{"compound": "3R-MoSSe", "space_group": "R3m", "system": "sheet, 2 layers", "method": "LDA", "remark": "doubtful", "ionization potential [eV]": 4.51}
{"compound": "BiGeScTe4", "system": "neutral tellurium vacancy (V_Te) (next to 3 Ge and 3 Sc) in a sheet, 28 atoms/cell", "method": "WC", "remark": "doubtful", "ionization potential [eV]": 5.33}
{"compound": "Hf3S8Ti", "space_group": "P2/m, No. 10", "system": "sheet, 1 layer thick", "method": "rev-vdW-DF2", "ionization potential [eV]": 6.41}
{"compound": "AlB3N3P (010)", "space_group": "Cm, No. 8", "system": "4.2 Å thick film", "method": "PBEsol", "ionization potential [eV]": 5.34}
{"compound": "PbSe5Sn4 (110)", "space_group": "I4/mmm, No. 139", "system": "9.0 Å thick film", "method": "PBEsol", "ionization potential [eV]": 4.07}
{"compound": "Bi3SbSe3Te3", "space_group": "Pm, No. 6", "system": "sheet, 2L", "method": "PBE0@PBE", "remark": "doubtful", "ionization potential [eV]": 5.97}
{"compound": "AgF4Y (11-20)", "space_group": "R-3m, No. 166", "system": "4.0 Å thick film", "method": "LDA", "ionization potential [eV]": 6.90}
{"compound": "C2GaV (11-20)", "space_group": "P63mc, No. 186", "system": "8.2 Å thick film", "method": "PBEsol", "ionization potential [eV]": 4.54}
{"compound": "GeSb2Se4", "space_group": "R3m, No. 160", "system": "sheet, 1 layer thick", "method": "revTPSS", "remark": "doubtful", "ionization potential [eV]": 5.66}
{"compound": "B2MgO6Sr2 (100)", "space_group": "C2/m, No. 12", "system": "8.0 Å thick film", "method": "r2SCAN+rVV10", "ionization potential [eV]": 4.67}
{"compound": "SnSiGe2", "space_group": "R3m", "system": "(11-20) surface, 6.2 Å film, hydrogen-capped", "method": "WC", "ionization potential [eV]": 4.68}
{"compound": "MoS6W2", "space_group": "Cm, No. 8", "system": "sheet, 1 layer thick", "method": "PBEsol", "ionization potential [eV]": 5.72}
{"compound": "monoclinic NaOH", "space_group": "P21/m", "system": "(010) surface, 5.1 Å film", "method": "PBEsol", "ionization potential [eV]": 4.23}
{"compound": "KNaTe (001)", "space_group": "Pnma, No. 62", "system": "4.6 Å thick film", "method": "LDA", "ionization potential [eV]": 3.46}
{"compound": "AlN4Sc3 (11-20)", "space_group": "R-3m, No. 166", "system": "4.7 Å thick film", "method": "PBE", "ionization potential [eV]": 3.44}
{"compound": "CsInSe3 (100)", "space_group": "P21/c, No. 14", "system": "8.0 Å thick film", "method": "LDA", "ionization potential [eV]": 4.89}
{"compound": "corundum-type diindium trioxide (0001)", "space_group": "R-3c, No. 167", "system": "4.9 Å thick film", "method": "RPBE", "ionization potential [eV]": 5.52, "experiment": "In2O3 (Ia-3): ionisation energy 8.15 eV"}
{"compound": "alpha-LiGaO2", "space_group": "R-3m", "system": "(11-20) surface, 4.4 Å film", "method": "PBEsol", "ionization potential [eV]": 5.51}
{"compound": "alpha-quartz silicon(IV) oxide (0001)", "system": "10.9 Å thick film", "method": "HSE06@PBE", "ionization potential [eV]": 9.76, "experiment": "SiO2 (amorphous): ionisation energy 9.4 eV"}
{"compound": "SnPtSe4", "space_group": "P2/c", "system": "sheet, 1 layer", "method": "PBE", "ionization potential [eV]": 5.99}
{"compound": "aluminum chloride oxide", "space_group": "Pmmn, No. 59", "system": "sheet, 1 layer thick", "method": "LDA", "ionization potential [eV]": 7.99}
{"compound": "zinc-blende copper monochloride (110)", "system": "5.6 Å thick film", "method": "PBEsol", "ionization potential [eV]": 5.35}
{"compound": "GaInN2 (010)", "space_group": "Pmc21, No. 26", "system": "5.8 Å thick film", "method": "PW91", "ionization potential [eV]": 5.11}
{"compound": "CuPt-ordered AlInP2 (11-20)", "space_group": "R3m, No. 160", "system": "6.0 Å thick film", "method": "HSE06@PBE", "ionization potential [eV]": 5.88}